Simulation summary

compound & space group & functional & theoretical band gap [eV] \\
\hline
KH2SI & Pmma, #51 & HSE06 & 4.96 \\